Computed values

Calculations on yttrium on the lanthanum site (Y_La) in LaRu3B2 (#191) (16.7% Y substitution) with LDA yield a DOS within ~0.4 eV of EF of 0.727 states/eV per atom.